Calculated properties

compound	method	remark	n-type Schottky barrier height [eV]	p-type Schottky barrier height [eV]
Ti(10-10) deposited on CuBSe2(110)	r2SCAN+rVV10 with HSE06 band edges	this method failed a lab check: a barrier's change between two metals on one substrate	1.32	1.02
LaCuO3(01-12) deposited on Na3AgO2(001)	r2SCAN+rVV10 with HSE06 band edges	this method failed a lab check: a barrier's change between two metals on one substrate	1.64	0.655
TmTl(100) deposited on Ba2MgWO6(100)	r2SCAN+rVV10 with HSE06 band edges	this method failed a lab check: a barrier's change between two metals on one substrate; 4f levels left out	0.172	4.12
Cd(0001)/single-layer WSe2 junction	r2SCAN+rVV10 with HSE06 band edges	this method failed a lab check: a barrier's change between two contacts, against spectra	0.477	1.27